Computed values

cubic OsAl (#221), freestanding 2.97 nm (110) film, 14 atomic layers by RPBE on rescaled r2SCAN geometries (remark: not checked against measurements) -> energy per atom relative to the bulk crystal at 0 K 0.130 eV/atom, excess energy per unit nominal surface area at 0 K 2.24 J/m²
orthorhombic RhSi (#62), beryllium dopant on a rhodium site by PBEsol on r2SCAN geometries (remark: not checked against measurements) -> defect formation energy of dissolved Be, chemical potentials fixed by bulk Be and bulk Rh 2.20 eV
C diffusion along the coincidence interface of Mo(110) with bcc Ta(110), matched at 9:8 surface cells, rotated by 19.5°, Ta strained by 1.1% and 1.1% by DFT (PBEsol) (remark: the same calculation in r2SCAN missed its lab check; an idealized interface; an atom of the conductor has entered the other material) -> energy of substitutional C above the most favourable C configuration there 0.80 eV
reaction of the HF₂⁻ anion with SiF₃–N(CH₃)SiH₃ (model compound for SiCN) that cleaves the Si–N linkage in water, 3 further explicit waters, etchant at 1 mol/L, associative path by ωB97M-V/SMD//B3LYP-D4 (remark: this method missed its lab check) -> electronic energy of the reactant complex relative to the isolated reactants -28.5 kJ mol⁻¹, electronic energy ΔE of the first TS (formation of the silicon-fluorine bond) with the isolated reactants as zero -29.5 kJ mol⁻¹, ΔEel (separated reactants → INT1 adduct) -78.5 kJ mol⁻¹, ΔE_elec of the H-transfer transition state TS2 vs. separated reactants -62.5 kJ mol⁻¹, electronic energy ΔE of intermediate 2 (adduct) referenced to the free reactants -92.2 kJ mol⁻¹, ΔEel(TS3, Si–O formation) vs. separated reactants -88.4 kJ mol⁻¹
bare (001) face of tetragonal W₂N adopting the β-Mo₂N structure, ordered monolayer of the thiol C6H6S (R-SH → RS* + ½ H2, R = phenyl), 3.64 molecules per nm², 2 per cell by rev-vdW-DF2 (remark: this kind of calculation missed its lab check; such changes were mostly too negative; a ring has leant over, and binds through its carbons) -> ΔΦ -1.06 eV
near-surface diffusion of atomic O into the W(100) slab, 1.2 O atoms/nm², from its most stable site on the surface to that up to 2.15 Å deep by rev-vdW-DF2 + harmonic transition-state theory (remark: this method missed its lab check) -> rate constant at 200 °C expressed as log₁₀(k/s⁻¹) -37.2, rate constant at 300 °C expressed as log₁₀(k/s⁻¹) -28.5, rate constant at 400 °C expressed as log₁₀(k/s⁻¹) -22.4
polar Pca2₁ HfO₂ with cation-site fractions of 6.25% Y and 6.25% Ta, (001) film at +2% biaxial strain, one quasi-random Hf28Y2Ta2O64 cell, lowest unconstrained path found for polarization reversal in 32 formula units by r2SCAN+rVV10 (remark: not checked against measurements; the path passes a structure below both polar states; its saddle is one of uniform reversal) -> ΔEsw (switching barrier) 12.1 meV per formula unit
vitreous La₂Si₂O₇, reaction Si-O + HCl → Si-Cl + H-O of one molecule with one Si-O bond, at one 1.69 Å bond picked as typical, with the attacked Si bonded to 4 O, and the leaving O to 2 Si and 1 La at angles of 90° and 135° to the bond by r2SCAN+rVV10 (remark: not checked against measurements; a learned potential made the glass; other bonds change too; the search is unsure in glasses with a metal; includes a lasting rearrangement of the glass) -> energy of the pre-reaction complex relative to the gas-phase molecule and the bare glass 3.11 eV
reaction Si(SiH₃)(OH)₂-SiH₃ + HF (Si-Si cleavage, aqueous, Si cluster model), 2 further explicit waters, etchant at 1 mol/L, associative path by ωB97M-V/C-PCM//B3LYP-D4 (remark: this method missed its lab check) -> Δ‡G at 25 °C (greatest increase from the reactants or any preceding local minimum) 92.1 kJ mol⁻¹, log10(k_Eyring/s⁻¹) per bond at 25 °C with 1 mol/L etchant -3.3
polar orthorhombic (Pca21) ZrO2 with Al on 12.5% of the cation sites and compensating vacancies on 3.12% of the O sites, clamped to the polar phase's (111) plane at +2% biaxial strain, in its own lowest orientation, one quasi-random Zr28Al4O62 cell by DFT (PBEsol) (remark: not checked against measurements; the best-oriented polar phase is strongly distorted) -> computed band gap Eg (counting any defect levels) 3.75 eV
a shorted capacitor of polar (Pca21) Hf0.5Zr0.5O2 (001) between Ta-ended TaN(111) electrodes, 8 cation planes thick, ordered alloy, rock-salt TaN strained to fit the film, abrupt single-domain model, polarization counted from cubic fluorite, with 1/2 N added for each outermost cation at its top interface by RPBE on r2SCAN+rVV10 geometries (remark: not checked against measurements; an electrode reconstructed; such voltages were far off in lab checks, mostly with the wrong sign) -> internal bias voltage at zero displacement field (top minus bottom electron barrier height) -0.41 V
B* on Al-terminated Al₃Ti(110), 1.4 B atoms/nm², most stable site by rev-vdW-DF2 -> B height above the topmost atoms of the clean surface 0.33 Å, B–Al NN distance 2.12 Å, B–Ti NN distance 2.22 Å, Bader net atomic charge Q(B) -2.02 e